Crystal  Functional  Sc-C distance (new bond in the first product) [Å]  Sc-C Mayer bond order (new bond in the first product)  Hirshfeld charge on the Sc in the first product [e]  Zn-Br distance (new bond in the second product) [Å]  Zn-Br Mayer bond order (new bond in the second product)  Hirshfeld charge on the Zn in the second product [e]
vapor-phase conversion of Sc(C2H5)Br2 and Zn(C2H5)2 into Sc(C2H5)2Br and Zn(C2H5)Br by exchange of ligands  ωB97X-D3(BJ)  2.14  0.98  0.52  2.24  1.04  0.48